DFT results

## CoGeLa [No. 129], spins alternating (110) planes
HISS results
remark: doubtful: it includes the strain energy of another functional's geometry
ΔE vs. the FM-initialized calculation: -28.10 meV per Co atom